Crystal & Symmetry & System & Functional & Result \\
\hline
tetragonal ZnInAlS4 & No. 82 & (100) biaxial strain, ε = +3% & DFT-PBEsol & elastic strain energy 6.932 meV atom⁻¹; mean in-plane stress σ_∥ (positive = tensile) 1.609 GPa \\
monoclinic CsI2 & No. 12 & (100) biaxial strain, ε = +2% & DFT-r2SCAN & elastic strain energy 1.518 meV atom⁻¹; mean in-plane stress σ_∥ (positive = tensile) 0.211 GPa \\
2H-ZnS & - & +2.25% strain applied along the [1-100] axis & PET-OMat-S (machine-learned potential) & elastic strain energy 3.006 meV atom⁻¹; uniaxial stress (tension positive) 2.067 GPa \\
chalcopyrite AgInS2 & - & +4.5% shear deformation between [100] and [001] & OFR2 & elastic strain energy 2.802 meV atom⁻¹; tangential stress 0.896 GPa \\
rhombohedral WSTe & No. 160 & (0001) biaxial strain, ε = -1% & optB88-vdW & elastic strain energy 2.915 meV atom⁻¹; mean in-plane stress σ_∥ (positive = tensile) -2.100 GPa \\
monoclinic RbLiCd3O4 & No. 8 & +0.5% strain applied along the [010] axis & DFT-PBEsol & elastic strain energy 0.083 meV atom⁻¹; uniaxial stress (tension positive) 0.350 GPa \\
rhombohedral MgZnSe2 & No. 166 & (0001) biaxial strain, ε = -2% & PET-MAD-S 1.6 (machine-learned potential) & elastic strain energy 7.451 meV atom⁻¹; mean in-plane stress σ_∥ (positive = tensile) -3.099 GPa \\
triclinic PdPtSn2S8 & No. 2 & +3.6% biaxial strain parallel to (100), zero out-of-plane strain & PET-MAD-S 1.6+D3(BJ) (machine-learned potential) & elastic strain energy 30.94 meV atom⁻¹; mean in-plane stress σ_∥ (positive = tensile) 6.225 GPa \\
MgAg2SiSe4 & I-42m & +3% uniaxial strain along [001], other dimensions held & DFT-r2SCAN & elastic strain energy 4.771 meV atom⁻¹; uniaxial stress (tension positive) 1.989 GPa \\
trigonal Hf3S3SeTe2 & No. 157 & +2.25% shear deformation between [11-20] and [0001] & rVV10 & elastic strain energy 0.377 meV atom⁻¹; tangential stress 0.198 GPa \\
monoclinic NbAs2 & No. 12 & (100) biaxial strain, ε = -3% & N12 & elastic strain energy 31.10 meV atom⁻¹; mean in-plane stress σ_∥ (positive = tensile) -9.741 GPa \\
tetragonal InGaN2 & No. 122 & +1% biaxial strain parallel to (001), zero out-of-plane strain & CHGNet 0.3.0 (machine-learned potential) & elastic strain energy 2.441 meV atom⁻¹; mean in-plane stress σ_∥ (positive = tensile) 2.778 GPa \\
triclinic Cu4Zn2Si2Se5S3 & No. 1 & +6.75% shear deformation between [001] and [100] & DFT-r2SCAN & elastic strain energy 8.128 meV atom⁻¹; tangential stress 1.930 GPa \\
trigonal ScSnIO6 & No. 149 & (0001) biaxial strain, ε = +2.4% & DFT-PBEsol & elastic strain energy 11.61 meV atom⁻¹; mean in-plane stress σ_∥ (positive = tensile) 5.477 GPa \\
delafossite YCuO2 & R-3m & +0.8% biaxial strain in the (0001) plane & WC & elastic strain energy 1.122 meV atom⁻¹; mean in-plane stress σ_∥ (positive = tensile) 1.473 GPa \\
ScAlN2 & I41/amd & -0.75% biaxial strain in the (001) plane & DFT-r2SCAN & elastic strain energy 1.602 meV atom⁻¹; mean in-plane stress σ_∥ (positive = tensile) -3.181 GPa \\
PbSe2 & I4/mcm & +0.75% uniaxial strain along [100] & PET-OMAD-S (machine-learned potential) & elastic strain energy 0.194 meV atom⁻¹; uniaxial stress (tension positive) 0.294 GPa \\
Ta3N5 & Cmcm & +2.25% biaxial strain in the (010) plane & DFT-PBEsol & elastic strain energy 16.89 meV atom⁻¹; mean in-plane stress σ_∥ (positive = tensile) 9.342 GPa \\
orthorhombic Ga4AlP4Sb & No. 44 & -3% biaxial strain parallel to (001), zero out-of-plane strain & DFT-r2SCAN & elastic strain energy 23.90 meV atom⁻¹; mean in-plane stress σ_∥ (positive = tensile) -6.243 GPa \\
α-SnS & No. 62 & (001) biaxial strain, ε = +1.5% & DFT-PBEsol & elastic strain energy 1.653 meV atom⁻¹; mean in-plane stress σ_∥ (positive = tensile) 0.757 GPa \\
cubic IrRhZnGa & No. 216 & (110) biaxial strain, ε = +1.5% & MACE-MPA-0 (machine-learned potential) & elastic strain energy 6.005 meV atom⁻¹; mean in-plane stress σ_∥ (positive = tensile) 4.420 GPa \\
rhombohedral Ca2SSe & No. 166 & (0001) biaxial strain, ε = +0.75% & rSCAN & elastic strain energy 0.842 meV atom⁻¹; mean in-plane stress σ_∥ (positive = tensile) 0.804 GPa \\
monoclinic YBS3 & No. 12 & (001) biaxial strain, ε = +1.5% & r2SCAN+D3(BJ)-ATM & elastic strain energy 3.543 meV atom⁻¹; mean in-plane stress σ_∥ (positive = tensile) 2.104 GPa \\
orthorhombic In4GaAsSb4 & No. 44 & (001) biaxial strain, ε = -1.2% & DFT-PBEsol & elastic strain energy 1.919 meV atom⁻¹; mean in-plane stress σ_∥ (positive = tensile) -0.810 GPa \\
stannite Cu2HgSnSe4 & - & +4.5% shear deformation between [001] and [110] & DFT-r2SCAN & elastic strain energy 4.617 meV atom⁻¹; tangential stress 1.340 GPa \\
tetragonal Zn4SeSPo2 & No. 82 & [110] axis strained by +3%, remaining dimensions unchanged & DFT-PBEsol & elastic strain energy 6.154 meV atom⁻¹; uniaxial stress (tension positive) 2.530 GPa \\
trigonal AlSCl & No. 156 & [1-100] axis strained by +1.5%, remaining dimensions unchanged & r2SCAN+D3(BJ) & elastic strain energy 1.517 meV atom⁻¹; uniaxial stress (tension positive) 1.385 GPa \\
tetragonal GeSi3 & No. 115 & (001) biaxial strain, ε = -0.75% & DFT-PBEsol & elastic strain energy 1.213 meV atom⁻¹; mean in-plane stress σ_∥ (positive = tensile) -1.232 GPa \\
trigonal CaMg2N2 & No. 164 & -1.5% strain applied along the [0001] axis & BLYP & elastic strain energy 1.522 meV atom⁻¹; uniaxial stress (tension positive) -2.296 GPa \\
trigonal ZrTi2Ni3Si3 & No. 156 & (0001) biaxial strain, ε = +3% & DFT-r2SCAN & elastic strain energy 26.05 meV atom⁻¹; mean in-plane stress σ_∥ (positive = tensile) 8.965 GPa \\
chalcopyrite AgAlS2 & - & (001) biaxial strain, ε = +2.4% & PET-OMAD-S (machine-learned potential) & elastic strain energy 4.205 meV atom⁻¹; mean in-plane stress σ_∥ (positive = tensile) 1.369 GPa \\
rhombohedral Li2HfCl6 & No. 148 & [11-20] axis strained by -3%, remaining dimensions unchanged & PET-OMat-S+D3(BJ) (machine-learned potential) & elastic strain energy 3.286 meV atom⁻¹; uniaxial stress (tension positive) -1.661 GPa \\